Calculated properties

r2SCAN meta-GGA predicts that neutral V_Cu in orthorhombic Cu₃AsTe₄ (space group Pmn2₁) (copper-rich environment) has an E_f of 0.37 eV.
r2SCAN meta-GGA gives a neutral O vacancy in Cu6TiO8 (space group I422) (O-rich) an E_f of 1.89 eV.